| Formula | Symmetry | Case | Functional | Remark | Result |
|---|---|---|---|---|---|
| baddeleyite-type hafnia | - | F–Nb complex (F_O–Nb_Hf), minimum-energy configuration at every charge state | DD-r²SCAN | the pair may not be bound; not checked against measurements | relaxation volume in charge state +2 with the Fermi level at the valence band maximum -4.3 Å³; defect relaxation volume in charge state +2 at EF = E_CBM -1.8 Å³; biaxial strain coefficient of the formation energy ((001) plane, tensile strain positive) in charge state +2, Fermi energy at the valence-band maximum 112 meV/%; strain coefficient of the formation energy for uniaxial stress along [100], tension positive, charge state q = +2, EF = VBM 104 meV/% |
| alpha-Al2O3 | R-3c | C on O's site next to La on Al's site, in its lowest form at each charge | DD-r²SCAN | not checked against measurements | relaxation volume ΔV_rel of the 0 charge state 22.1 Å³; rate of change of formation energy with (001) in-plane biaxial tensile strain at charge 0 -641 meV/%; rate of change of the formation energy with uniaxial-stress tensile strain along [100], q = 0, lowest value over orientations -340 meV/%; strain derivative of the defect formation energy for uniaxial stress along [100] (tensile strain positive), charge state 0, maximum over defect orientations -120 meV/% |
| wurtzite gallium nitride | - | Be–Sn complex (Be_Ga–Sn_Ga), minimum-energy configuration at every charge state | HSE06 | not checked against measurements | relaxation volume ΔV_rel of the 0 charge state -1.2 Å³; rate of change of formation energy with (001) in-plane biaxial tensile strain at charge 0 18 meV/%; rate of change of the formation energy with uniaxial-stress tensile strain along [100], q = 0, lowest value over orientations 4 meV/%; strain derivative of the defect formation energy for uniaxial stress along [100] (tensile strain positive), charge state 0, maximum over defect orientations 9 meV/% |
| alpha-quartz silica | - | As–S complex (As_Si–S_O), minimum-energy configuration at every charge state | DD-r²SCAN | not checked against measurements | relaxation volume ΔV_rel of the 0 charge state 31.3 Å³ |